monoclinic scandium aluminum nitride (ScAl5N6) [C2/m], uniaxial strain ε = +2% along [010] | PET-OMat-S+D3(BJ) (machine-learned potential) | volume 8.9 Å³/atom
ScInN2 [P4/mmm] | PW91 | volume 12.3 Å³/atom